{"compound": "SrLu2Se4", "space_group": "Pnma", "method": "hybrid DFT (HSE06)", "calculated band gap [eV]": 2.23}
{"compound": "Zr6AuIn", "space_group": "Pm-3", "system": "(111) surface plane", "method": "DFT (r2SCAN)", "surface energy [J/m2]": 1.81}